Calculated properties

Calculations on an SnS-type monolayer of Sn2SeTe (Sn and Se above, Sn and Te below) (initialized with a polar distortion and relaxed) with r²SCAN (remark: not checked against measurements) yield a cation effective charge over the full polar displacement of 5.0 e.